Simulation summary

Q: What does r2SCAN give for Sb on the Mg site in MgO in Fm-3m, #225 (charge -1)?
A: The distance from Sb to O (the 3 nearest O) is 2.21 Å, the stretching force constant between Sb and O (the 3 nearest O) is 5.7 eV/Å², the distance from Sb to O (the 4th to 6th nearest O) is 2.60 Å and the stretching force constant between Sb and O (the 4th to 6th nearest O) is 2.1 eV/Å².